We ran DFT (r2SCAN) on monoclinic Hf2NiSi (P2_1/m, #11) and found that its plasma frequency is 3.51 eV, its rms Fermi velocity is 3.59 ×10⁵ m/s, its resistivity times mean free path is 15.1 ×10⁻¹⁶ Ω m², its lowest plasma frequency is 2.77 eV, its highest plasma frequency is 4.22 eV and its resistivity times mean free path along best axis is 10.9 ×10⁻¹⁶ Ω m².

When Sr2CeThAs4 (P2/m) is calculated with r2SCAN+rVV10, the distance to the next valence band is 0.00 eV.

We ran DFT (r2SCAN) on LaYAu2Si2 (P-3m1) and found that its width of hyperbolic range is 0.00 eV and its mean interband ε2 from 800 to 2500 nm is 28.

When AgAs3O8 (C2/m) is calculated with DFT (r2SCAN), the mean Bader basin volume (Ag) is 20.9 Å³, the mean Bader basin volume (As) is 7.3 Å³ and the mean Bader basin volume (O) is 14.2 Å³.

When monoclinic ZnIn5Ga4 (C2/m, #12) is calculated with DFT (r2SCAN), the resistivity times mean free path along worst axis is 12.0 ×10⁻¹⁶ Ω m².

We ran DFT (r2SCAN) on orthorhombic CuZr6N4 (Cmcm, #63) and found that its electrons per atom (filled shells, Cu 3d) is 9.6, its band centre from the Fermi level (filled shells, Cu 3d) is -3.63 eV, its electrons per atom (filled shells, Zr 4d) is 2.7, its band centre from the Fermi level (filled shells, Zr 4d) is -3.03 eV, its electrons per atom (filled shells, N 2p) is 4.1 and its band centre from the Fermi level (filled shells, N 2p) is -5.13 eV.

When tetragonal Zr5TaSb2 (I4/mcm, #140) is calculated with DFT (r2SCAN), the electrons per atom (filled shells, Zr 4d) is 3.1, the band centre from the Fermi level (filled shells, Zr 4d) is -1.66 eV, the electrons per atom (filled shells, Ta 5d) is 4.0, the band centre from the Fermi level (filled shells, Ta 5d) is -1.67 eV, the electrons per atom (filled shells, Sb 5s) is 1.5 and the band centre from the Fermi level (filled shells, Sb 5s) is -10.14 eV.

We ran DFT (r2SCAN) on SrAuTeO6 (C2) and found that its Neel temperature is 9.2 K, its mean field temperature is 27 K, its Curie Weiss temperature is -27 K, its magnon bandwidth is 14 meV and its fastest magnon speed is 12 km/s.